Calculated properties

AlGa7As4Sb4 in P3m1 | PET-MAD-S 1.6 (machine-learned potential) | E_form: -0.30 eV per atom